Calculated properties

atomic H adsorbed on hydroxylated hexagonal La2O3(0001), with 10.0 OH per nm², 0.83 adsorbates per nm² | r2SCAN+rVV10 (remark: a self-trapped state could be lower; distant slab atoms move, so it may depend on the cell's size; one of several forms of this termination; the surface is metastable, as it has a lower form) | shortest bond from adsorbate H to surface La 2.48 Å | shortest bond from adsorbate H to surface O 1.00 Å